[HSE06+D3(BJ)] trigonal TeAs2 (space group P-3m1), uniaxial strain ε = +0.75% along [1-100]: calculated band-gap energy = 0.00 eV
[SevenNet-0 (machine-learned potential)] trigonal GaB2NAs2 (space group P3m1): E_f = -0.14 eV atom⁻¹
[HLE17] orthorhombic Sc4AsSe3 (space group Cmmm), uniaxial strain ε = +1.5% along [010]: electronic density of states near the Fermi level (within about 0.2 eV) = 0.644 states/eV per atom
[DD-RSH-CAM] monoclinic BaSrIn4O8 (space group Pm), at a pressure of 4 GPa: calculated band-gap energy = 4.93 eV
[GGA-PBEsol] tetragonal La2Er2In2O (space group I4/mmm): spin polarization P close to the Fermi level = -65.84 %, max. atomic spin moment m_s = 2.498 Bohr magnetons
[GGA-PBEsol] tetragonal Rh3IrAl4 (space group P4/mmm) (remark: without LO-TO splitting): ω_max(Γ) = 420 cm⁻¹
[SG4] Bi6S2Te7 (space group C2/m): calculated band-gap energy = 0.53 eV
[r2SCAN+D3(BJ)] monoclinic CuIrI6 (space group C2/m): atomic volume = 32.6 Å³/atom